First-principles data

According to the learned potential PET-MAD, at its own relaxed structure and not DFT's, ThB₃C₂ [Amm2] has a mean atomic volume of the MLFF-optimized structure of 10.81 Å^3/atom, an E_f (MLIP energies, MLIP-relaxed geometries) of -0.114 eV/atom and a formation energy with respect to competing phases, with relaxations and energies from the same ML interatomic potential of 375 meV per atom.
According to a fit to the RPA's screening (on r2SCAN's bands), NaCuSe [P4/nmm] has an inverse screening length of 1.21 Å⁻¹.